Simulation summary

Calculations on ZnBe3Te4 (space group P-43m) with r2SCAN meta-GGA yield a high-frequency relative permittivity of 7.12, a frequency of the softest optical mode at the Brillouin-zone center of 81 cm^-1, a highest Γ-point phonon frequency including LO–TO splitting of 498 cm^-1 and a polar coupling factor 1/ε(∞) − 1/ε(0) of 0.0274.